WC run on rhombohedral MgAl₃Si₈ (R3̄m) finished: DOS near EF (about ±0.4 eV) = 0.290 states/eV per atom, mixing energy relative to MgSi₂ and AlSi₂ in the R3̄m structure = 12.06 meV per atom